compound & symmetry & case & lab value & functional & remark & mean electron mass [m_e] \\
\hline
tungsten molybdenum selenide (W$_{3}$MoSe$_{8}$) & Pmm2 & under uniaxial strain of +0.8% in the [100] direction & - & GFN1-xTB (tight binding) & - & 0.72 \\
anatase TiO$_{2}$ & - & +1% biaxial strain parallel to (110), zero out-of-plane strain & unstrained TiO2 (anatase, I41/amd): electron mass = 1 m_e (single crystal) & GFN1-xTB (tight binding) & doubtful & 1.09 \\
TiSiO$_{4}$ & Ima2 & - & - & PBEsol & - & 4.83 \\
lead titanium tin oxide (PbTi$_{2}$SnO$_{6}$) & P4/mmm & - & - & PBEsol & doubtful & 0.65 \\
GeTiO$_{3}$ & Pm$\bar{3}$m & - & - & PBE & doubtful & 0.28 \\
lanthanum lutetium oxide (LaLuO$_{3}$) & C2/m & under uniaxial strain of +1.5% in the [010] direction & - & PBE & - & 1.34 \\
Ge2SiN4 & Pm & +3% biaxial strain in the (001) plane & - & PBEsol & - & 0.31 \\
hafnium zirconium oxide (HfZrO$_{4}$) & Pc & biaxial ε$_{∥}$ = -2%, (100) plane & - & LDA & - & 1.74 \\
HfF$_{2}$I$_{2}$ & Cmmm & at a pressure of 1.5 GPa & - & vdW-DF-C09 & doubtful & 1.06 \\
NaInO2 & R-3m & - & - & revPBE+D3(BJ) & - & 0.30 \\
bismite (Bi$_{2}$O$_{3}$) & - & biaxial ε$_{∥}$ = +3%, (010) plane & - & r2SCAN & - & 0.75 \\
LiNiO$_{6}$Br & P312 & - & - & PBE & - & 1.69 \\